| compound | symmetry | theory | remark | enthalpy of mixing ΔH_mix from the R-3m end members La2Pd and La2Co [meV per atom] |
|---|---|---|---|---|
| La8CoPd3 | R-3m, No. 166 | r²SCAN | doubtful: it includes the strain energy of another functional's geometry | -12.68 |